Simulation summary

When Ni(CH2CHCH2)Cp adsorbed on Si-terminated NiSi2(111) precovered with 7.8 Cl per nm² (1.15 nm² cell) is calculated with rev-vdW-DF2 (remark: this method missed its lab check on clean surfaces; it binds differently on the clean surface), the change in adsorption energy from the clean surface (positive if weaker) is 1.05 eV. When MoH2(EtCp)2 adsorbed on Mo(110) precovered with 1.7 (EtCp) per nm² (1.75 nm² cell) is calculated with rev-vdW-DF2 (remark: this method missed its lab check on clean surfaces; an adsorbate's ring lies on the surface, and has nearly left its metal; it may split as it lands), the change in adsorption energy from the clean surface (positive if weaker) is 0.83 eV. We ran RPBE//rev-vdW-DF2 on CH3CH2OH on the dmpd-covered Ru(0001) surface (1.3 dmpd nm⁻²) (1.59 nm² cell, dmpd: 2,4-dimethylpentadienyl) (remark: the same calculation in rev-vdW-DF2 missed its lab check on clean surfaces; the clean surface's cell may differ in width) and found that its change in adsorption energy from the clean surface (positive if weaker) is 0.18 eV. We ran optB88-vdW//rev-vdW-DF2 on atomic Cl adsorbed on Co/Si-terminated CoSi(100) precovered with 1.9 (EtCp) per nm² (1.56 nm² cell) (remark: the same calculation in rev-vdW-DF2 missed its lab check on clean surfaces; the clean surface's cell may differ in width) and found that its change in adsorption energy from the clean surface (positive if weaker) is -0.19 eV.